DFT results

Within r2SCAN and r2SCAN+rVV10, InGaTeSe (P3m1) is found to have a low-frequency dielectric constant of 12.
AgAlSe2 (P-4m2) was studied in r2SCAN and r2SCAN+rVV10, where its low-frequency dielectric constant equals 8.
MgV2O6 (C2/c) was studied in DFT-r2SCAN, where its low-frequency dielectric constant equals 8.
2H-CuInO2 (P63/mmc) was studied in DFT-r2SCAN, where its low-frequency dielectric constant equals 8.
Within r2SCAN+U and PBEsol+U, Ca2CoHfO6 (P21/c) is found to have a low-frequency dielectric constant of 24.
Ba8CaB6N12 (Pm-3m) was studied in DFT-r2SCAN (remark: has imaginary modes), where its low-frequency dielectric constant equals 18.
Within DFT-r2SCAN, LiSbF6 (R-3) is found to have a low-frequency dielectric constant of 5.
Within r2SCAN and r2SCAN+rVV10, SrAg2SnSe2S2 (C2) is found to have a low-frequency dielectric constant of 15.